Calculated properties

r2SCAN+rVV10 with HSE06 band edges gives R3m MoS2(0001) on P42/mnm SnO2(101) a valence band offset (MoS2 relative to SnO2) of 2.32 eV and a conduction band offset (MoS2 relative to SnO2) of 0.881 eV.
r2SCAN+rVV10 gives a nickel monoaluminide (110) coating on strontium fluoride (111) (remark: this method failed a lab check: a work of adhesion's change between two substrates) an ideal work of separation of 0.500 J/m^2, a work of adhesion (limited to the metal's work of cohesion) of 0.500 J/m^2 and a contact angle (CA) of 139 deg.
r2SCAN+rVV10 predicts that tetragonal silver indium selenide (101) grown on titanium dioxide (110) [P42/mnm] has an ideal work of separation of 0.646 J/m^2, a shortest distance across the interface of 2.22 Å and an interfacial dipole of 0.337 eV.
r2SCAN+rVV10 predicts that fcc copper (110) grown on hexagonal magnesium boron nitride (10-12) (remark: this method failed a lab check: work of separation) has an ideal work of separation of 1.58 J/m^2.